First-principles data

At the r2SCAN level, the (100) face of MgPd8 (I4/mmm) (t_film = 8.3 Å) shows a mean distance to the nearest neighbour of 2.698 Å, a distance between the film's outermost nuclei of 6.822 Å and a shortest distance between two atoms of 2.681 Å.
According to r2SCAN+rVV10, Zn substituting for Mn in YMn2Pd9 (P4/mmm) (1 in 4) (remark: not the ground state) has a density of states within about 0.4 eV of the Fermi level of 0.732 states/eV per atom, a spin polarisation near the Fermi level of -8.53 %, a net spin moment of the cell of 14.18 μB and a largest spin moment on one atom of 4.287 μB.
According to PBEsol, LaPdGaAl2 (Imm2) has a density of states within about 0.2 eV of the Fermi level of 0.476 states/eV per atom, a shear modulus (Hill average) of 41.81 GPa, a Young's modulus (Hill average) of 108.9 GPa, a Poisson's ratio (Hill average) of 0.302, a longitudinal speed of sound in a polycrystal of 4.885 km/s and a transverse speed of sound in a polycrystal of 2.602 km/s.
According to PBEsol, the (110) face of Hf2PdAu3 (P4mm) (t_film = 7.4 Å) has a density of states within about 0.2 eV of the Fermi level of 0.540 states/eV per atom.